Within r2SCAN, the (111) surface plane of cubic Ag1 Cu4 Tb1 (space group F-43m, #216) is found to have a surface formation energy of 1.51 J/m^2.